DFT-HSE06 gives a substitutional Se impurity in C (carbon) (Fd3̄m) (in its lowest form at each charge) a ΔE^f (q = +2, E_F = E_v, hydrostatic, ΔV/V_0 = -1.5%) of 500 meV, a ΔE^f (q = +2, E_F = E_v, hydrostatic, ΔV/V_0 = +1.5%) of -486 meV, a formation energy shift for q = +2 at E_F = E_V under -2% in-plane biaxial strain on (001), energetically preferred orientation of 1472 meV, a formation energy shift for q = +2 at E_F = E_V under +2% in-plane biaxial strain on (001), energetically preferred orientation of -624 meV, a ΔE_form (-1% strain, uniaxial stress ∥ [110], q = +2, E_F at VBM, most stable orientation) of 393 meV and a ΔE_form (+1% strain, uniaxial stress ∥ [110], q = +2, E_F at VBM, most stable orientation) of -158 meV.